First-principles data

Compound	Symmetry	Case	Theory	Minimum distance between the two cadmium atoms [Å]
CdGa6N2P5	Imm2, No. 44	close pair	DFT (r2SCAN)	3.653
Mg7CdGe4O16	Cmm2, No. 35	close pair	hybrid DFT (HSE06)	2.938
Zn25Cd2	P1, No. 1	middle pair	DFT (r2SCAN)	3.401
Ta5CdSe12	Cm, No. 8	middle pair	rVV10	4.654